Crystal	Space group	System	Theory	Remark	Result	expt.
CuPd4O5	Ama2	-	r2SCAN+U	-	ρ_calc 7.78 g/cm^3; E_hull (compound itself excluded from the hull) 4 meV per atom	-
Zn4SiAs4	P-43m, no. 215	-	DFT-HSE06	-	ρ_calc 5.22 g/cm^3; E_hull (compound itself excluded from the hull) 197 meV per atom	-
K5V10O27F	Pm, no. 6	-	DFT-r2SCAN	-	V/N 15.4 Å^3/atom	-
Zn3AlPS3	R3m, no. 160	-	DFT-r2SCAN	-	ρ_calc 3.67 g/cm^3; cohesive energy Ec 3.43 eV per atom	-
Li5Pd4Pt	P4/m, no. 83	-	Ziman's formula (on r2SCAN's electron-phonon coupling, with PBEsol's spin-orbit correction)	-	phonon-limited TCR at room temperature (r2SCAN, including any SOC correction) 0.365 % per K	-
LaGa2	P6/mmm, no. 191	-	DFT-r2SCAN	-	ρ_calc 6.45 g/cm^3; E_hull (compound itself excluded from the hull) -74 meV per atom; cohesive energy Ec 4.02 eV per atom; DOS at EF 0.45 per eV per atom	-
K3AgMo4O12	Im-3m, no. 229	-	DFT-r2SCAN	-	magnetic moment 0.00 μ_B/atom	-
Pt2Cu	P6_3/mmc, no. 194	-	DFT-r2SCAN	-	ρ_calc 17.67 g/cm^3; E_hull (compound itself excluded from the hull) 39 meV per atom; cohesive energy Ec 5.20 eV per atom; DOS at EF 0.83 per eV per atom	-
MgCdI4	I-4	(101) surface	DFT-r2SCAN	-	surface formation energy 0.18 J m⁻²	-
FeNiPtCu	Pmmm	(001) surface	DFT-r2SCAN	-	surface formation energy 2.12 J m⁻²	-
Ag3TaTe4	P-43m, no. 215	temperature: 300	Boltzmann equation in r2SCAN+rVV10	-	direction-averaged lattice contribution to the thermal conductivity at room temperature from Boltzmann transport theory at the r2SCAN level 2.17 W m⁻¹ K⁻¹; lattice thermal conductivity along the least conductive direction at room temperature (BTE, r2SCAN) 2.17 W m⁻¹ K⁻¹; r2SCAN Boltzmann-transport lattice thermal conductivity anisotropy (highest/lowest direction) at room temperature 1.00; average phonon broadening relative to mode frequency at room temperature from the BTE with the r2SCAN functional 2.10 %; wave-like tunneling fraction of the lattice thermal conductivity at room temperature from the Boltzmann transport equation with r2SCAN 2.00 %	-
YAlTeO6	P-31c, no. 163	-	DFT-r2SCAN	-	shear modulus μ 86 GPa; Young modulus 220 GPa	-
TmFe4Si2	Pnnm, no. 58	-	DFT-r2SCAN	-	ρ_calc 7.64 g/cm^3; E_hull (compound itself excluded from the hull) 12 meV per atom; DOS at EF 0.41 per eV per atom	-
chalcopyrite MgSnAs2	I-42d, no. 122	-	r2SCAN+rVV10	-	shear modulus μ 25 GPa; Young modulus 64 GPa	-
ζ-Fe2N-type divanadium carbide	-	spin-orbit: if heavy	DFT-r2SCAN	-	line resistivity at 8 nm linewidth and 300 K (square cross-section, r2SCAN with any spin-orbit coupling correction) 60.6 μΩ·cm	-
MgIn3GeP5	C222_1, no. 20	bands: hse06, direction: fastest, kelvin: 300, field: 100, length: 50	ensemble Monte Carlo (on r2SCAN's valleys corrected by HSE06)	-	peak electron drift velocity 1.55 10⁷ cm/s; applied field needed to bring electrons to 90% of their highest drift velocity 9.5 kV/cm; field E_peak of maximum electron drift velocity 14 kV/cm; drop in electron drift velocity from its peak to its value at twice the peak field 32 %; electron drift velocity vd at E = 100 kV/cm 0.75 10⁷ cm/s; ensemble-averaged electron energy at a field strength of 100 kV/cm 0.356 eV	-
Cu2VTe2	I-42d, no. 122	-	HSE06+D3	-	formation energy from the elements -0.34 eV per atom	-
Po3Se4	R-3m, no. 166	-	r2SCAN+rVV10, from the Fermi surface	-	mean plasma energy ħω_p 6.75 eV	-
HgZn2Be7Te10	C2	-	Boltzmann equation in r2SCAN+rVV10	-	wave-like tunneling fraction of the lattice thermal conductivity at room temperature from the Boltzmann transport equation with r2SCAN 2.74 %; κ_lat anisotropy (most conductive over least conductive direction) at room temperature in r2SCAN with a dispersion correction 1.7; vdW-corrected r2SCAN phonon thermal conductivity κph in the direction of poorest heat conduction at room temperature 3.88 W m⁻¹ K⁻¹; direction-averaged lattice contribution to the thermal conductivity at room temperature from Boltzmann transport theory at the r2SCAN level 5.47 W m⁻¹ K⁻¹	-
2H-CuAlO2	P63/mmc	temperature: 300	DFT-r2SCAN	-	lattice contribution to the c-axis thermal conductivity at room temperature from Boltzmann transport theory at the r2SCAN level 81.16 W m⁻¹ K⁻¹	CuAlO2 (delafossite, R-3m): thermal conductivity = 3.5 W/(m K) (298 K, bulk material)
CaLaO2(O2)	Cm, no. 8	-	DFT-HSE06	-	theoretical bandgap 1.68 eV	-
chromium monoboride (CrB)	Cmcm, no. 63	-	DFT-r2SCAN	-	magnetic moment 0.00 μ_B/atom	-
Cs2NaGaOS2	P21/c	(320) surface	DFT-r2SCAN	perhaps lowered by a distortion	surface formation energy 0.28 J m⁻²	-
MgSn2Sb3	P-3m1, no. 164	-	DFT-r2SCAN	-	K0 54 GPa	-